DFT results

Calculations on orthorhombic Cr4N in Cmmm, orthorhombic (at 2.5 GPa) with HSE06 yield a volume per atom of 10 Å3/atom.
With GGA-PBEsol, we obtain for rhombohedral InB3N3As in R3m, rhombohedral a volume per atom of 10 Å3/atom.